Calculated properties

Ga in place of one Mo atom 4.0 Å below the stepped Mo(321) surface by rev-vdW-DF2 (remark: this method missed its lab check on pure metals) → substitution energy (Ga taken from gaseous GaH3 minus 3/2 H2, Mo returned to solid Mo) -1.52 eV